| Crystal | Space group | Method | Volume [Å³ per atom] |
|---|---|---|---|
| tungsten diarsenide (WAs<sub>2</sub>) | #36 | DFT-PBEsol | 16.8 |